First-principles data

* BiSb₅Se₆Te₃ (Cm), two-dimensional crystal, 1-layer-thick film: r2SCAN+D3(BJ) VBM depth below vacuum 5.62 eV